Calculated properties

r²SCAN+rVV10 predicts that rock-salt barium selenide has an average on-site force constant of Ba of 68 N/m and an average on-site force constant of Se of 59 N/m.

r²SCAN+U predicts that triclinic YFeW2O8 in P-1, #2 has an average on-site force constant of Y of 229 N/m, an average on-site force constant of Fe of 125 N/m, an average on-site force constant of W of 656 N/m and an average on-site force constant of O of 237 N/m.

r²SCAN gives tetragonal PdCuAsO in P4/nmm, #129 an average on-site force constant of Pd of 162 N/m, an average on-site force constant of Cu of 166 N/m, an average on-site force constant of As of 125 N/m and an average on-site force constant of O of 127 N/m.

r²SCAN predicts that Na2HgO2 in I4/mmm has an average on-site force constant of Na of 57 N/m, an average on-site force constant of Hg of 251 N/m and an average on-site force constant of O of 158 N/m.